First-principles data

MnCoFe in Pnma, no. 62 (ε_[010] = +1%, uniaxial) was studied in r2SCAN, where its electronic DOS in a window of about ±0.4 eV centered on the Fermi energy equals 1.190 states/eV per atom, its strain energy equals 1.781 meV atom⁻¹ and its tension-positive uniaxial stress equals 5.385 GPa.

Within PBEsol, ZnAu$_2$MgBa in C2, no. 5 is found to have an electronic DOS in a window of about ±0.4 eV centered on the Fermi energy of 0.469 states/eV per atom and a total energy with respect to the I-4m2-ordered phase of 6.096 meV atom⁻¹.

Cu$_3$CdO$_4$ in Pm-3n, no. 223 was studied in r2SCAN, where its electronic DOS in a window of about ±0.4 eV centered on the Fermi energy equals 0.403 states/eV per atom.

MoW$_2$Ta$_3$ in Cmmm, no. 65 was studied in PBEsol, where its electronic DOS in a window of about ±0.4 eV centered on the Fermi energy equals 0.743 states/eV per atom.

Within rVV10, MoV$_2$Se$_6$ in P-1, no. 2 is found to have an electronic DOS in a window of about ±0.4 eV centered on the Fermi energy of 0.540 states/eV per atom.

Within r²SCAN-L, GaCu2AuTe4 in Pmm2 is found to have an electronic DOS in a window of about ±0.4 eV centered on the Fermi energy of 0.564 states/eV per atom.

Within N12, Co$_6$NiTi in P4/mmm, no. 123 (P4/mmm chemical order, 67% hetero-pairs) is found to have an electronic DOS in a window of about ±0.4 eV centered on the Fermi energy of 1.289 states/eV per atom, a spin polarization near E$_F$ of -54.01 % and a highest spin magnetic moment among all atomic sites of 1.291 μB.

Within HSE06, SbNi8CuSn2 in P3m1 is found to have an electronic DOS in a window of about ±0.4 eV centered on the Fermi energy of 0.417 states/eV per atom.

Within PBEsol, NpLi$_3$S$_4$ in Pmmm, no. 47 is found to have an electronic DOS in a window of about ±0.4 eV centered on the Fermi energy of 0.830 states/eV per atom, a spin polarization near E$_F$ of 78.52 %, a highest spin magnetic moment among all atomic sites of 2.358 μB and a total energy with respect to the Fmmm-ordered phase of 99.53 meV atom⁻¹.

Within PBEsol, Ni$_3$PdCo$_3$Fe$_7$ in P4mm, no. 99 (+5.4% [001]/[100] shear strain) is found to have an electronic DOS in a window of about ±0.4 eV centered on the Fermi energy of 0.977 states/eV per atom, a spin polarization near E$_F$ of -46.38 %, a highest spin magnetic moment among all atomic sites of 2.772 μB, a strain energy of 12.45 meV atom⁻¹ and a shear stress component of 6.470 GPa.

Within vdW-DF-cx, Mg$_2$Sr$_2$SiGe in P4mm, no. 99 is found to have an electronic DOS in a window of about ±0.4 eV centered on the Fermi energy of 0.158 states/eV per atom.

Ti$_2$WCr$_3$C$_6$ in C2/m, no. 12 (ε_[010] = -1.5%, uniaxial) was studied in r2SCAN, where its electronic DOS in a window of about ±0.4 eV centered on the Fermi energy equals 0.396 states/eV per atom, its spin polarization near E$_F$ equals 39.47 %, its highest spin magnetic moment among all atomic sites equals 2.274 μB, its strain energy equals 3.035 meV atom⁻¹ and its tension-positive uniaxial stress equals -6.791 GPa.

Within r2SCAN, InRuS$_4$ in P2$_1$/c, no. 14 is found to have an electronic DOS in a window of about ±0.4 eV centered on the Fermi energy of 0.431 states/eV per atom.

Within PBEsol, Pu2C3-type Y$_2$C$_3$ (pressurized to 16 GPa) is found to have an electronic DOS in a window of about ±0.4 eV centered on the Fermi energy of 0.350 states/eV per atom.

Within GFN1-xTB (tight binding), Pt$_4$SnS$_4$Se$_6$ in P3m1, no. 156 is found to have an electronic DOS in a window of about ±0.4 eV centered on the Fermi energy of 0.209 states/eV per atom.

NbHf$_4$S$_8$Te$_2$ in P3m1, no. 156 (ε_[11-20] = -1%, uniaxial) was studied in HSE06, where its electronic DOS in a window of about ±0.4 eV centered on the Fermi energy equals 0.246 states/eV per atom.

Ir5NiSe8 in F-43m was studied in mBEEF, where its electronic DOS in a window of about ±0.4 eV centered on the Fermi energy equals 0.531 states/eV per atom.

Within r2SCAN, AuNi$_2$Pd$_9$ in P4/mmm, no. 123 (pressurized to 9 GPa) is found to have an electronic DOS in a window of about ±0.4 eV centered on the Fermi energy of 1.159 states/eV per atom, a spin polarization near E$_F$ of -46.73 % and a highest spin magnetic moment among all atomic sites of 1.009 μB.

Within LDA, Sn$_3$Ta$_2$Te$_{10}$ in P-3m1, no. 164 (+2% equibiaxial strain in (0001)) is found to have an electronic DOS in a window of about ±0.4 eV centered on the Fermi energy of 0.596 states/eV per atom.

Within optB88-vdW, ZrW$_3$S$_6$Te$_2$ in Imm2, no. 44 (ε_[001] = -2%, uniaxial) is found to have an electronic DOS in a window of about ±0.4 eV centered on the Fermi energy of 0.431 states/eV per atom.

Within HSE06, FeCoPd4Cu10 in C2/m (on the lattice of FeCoPd4Ni10) is found to have an electronic DOS in a window of about ±0.4 eV centered on the Fermi energy of 0.265 states/eV per atom, a spin polarization near E$_F$ of -17.13 % and a highest spin magnetic moment among all atomic sites of 3.267 μB.

Within LDA, SnZnTi$_6$ in P4/mmm, no. 123 (uniaxially strained by -3% along [001], zero transverse strain) is found to have an electronic DOS in a window of about ±0.4 eV centered on the Fermi energy of 1.321 states/eV per atom.

Within rev-vdW-DF2, FeAcSrO$_4$ in I4mm, no. 107 (collinear up-up-down state) is found to have an electronic DOS in a window of about ±0.4 eV centered on the Fermi energy of 0.393 states/eV per atom, a spin polarization near E$_F$ of -11.42 %, a highest spin magnetic moment among all atomic sites of 3.579 μB and a ΔE vs. the FM-start solution of 80.24 meV per Fe atom.

Within r2SCAN, W$_3$Zr$_3$C$_5$ in Cm, no. 8 (-2% equibiaxial strain in (001)) is found to have an electronic DOS in a window of about ±0.4 eV centered on the Fermi energy of 0.349 states/eV per atom, a strain energy of 14.94 meV atom⁻¹ and an avg. in-plane stress (+ = tension) of -9.629 GPa.